DFT results

At the r2SCAN meta-GGA level, a (0 1 0) slab of Hf3CoPd2Ge3 in Amm2, #38 (film 11.8 angstroms in thickness) shows a mean density of states in a window of roughly ±0.2 eV centred on E_F of 0.459 states/eV per atom.
According to non-SCC DFTB+LJ (tight binding), the (110) surface of BN in F-43m (15.3 Å film) has a surface energy γ of 1.74 J m-2.
According to PBE+D3(BJ), an atomically thin sheet of SnSSe in Pmn2_1, #31 (2 ML) has an energy of cleavage of 0.34 J m-2.
According to PET-MAD-S 1.6 (machine-learned potential), the (010) surface of InGa3As4 in Cm (6.2 Å film) has a surface energy γ of 0.60 J m-2.
At the r2SCAN meta-GGA level, Mg2Cd2HgTeSe4 in C2, #5 shows a formation enthalpy of -0.87 eV atom⁻¹.
According to DFT (PBEsol), a (0 1 0) slab of CoNiGeSi in Pmn2_1, #31 (film 5.3 angstroms in thickness) has a workfunction of 4.76 eV.
According to r2SCAN meta-GGA, Ge3Sn3N8 in Pm has a calculated width of the largest electronic gap close to E_F of 1.185 eV and a calculated HOMO-LUMO gap of 1.185 eV.
At the DFT-LDA level, Hf3Zn2CoGa3 in P-6 (remark: doubtful: it includes the strain energy of another functional's geometry) shows a ΔE_mix vs. P-62m HfCoGa and P-62m HfZnGa of 1.518 meV atom⁻¹.